{"compound": "Cu2HgSnSTe2Se", "space_group": "Cm", "method": "PET-OMat-S (machine-learned potential)", "lowest ω_opt(Γ) (< 0 if imaginary) [cm-1]": 32.10}
{"compound": "CdAs2", "space_group": "I4_122", "method": "DFT-PBEsol", "remark": "without LO-TO splitting", "highest optical phonon frequency at Γ [cm-1]": 253}
{"compound": "WPtCuZn", "space_group": "F-43m", "method": "rSCAN", "remark": "doubtful: it includes the strain energy of another functional's geometry", "heat of formation [eV/atom]": 0.12}
{"compound": "ordered Ba0.5Sr0.5WO4", "space_group": "I-4", "method": "WC", "energy relative to the composition-weighted average of BaWO4 and SrWO4 in their I41/a forms [meV atom⁻¹]": 9.907}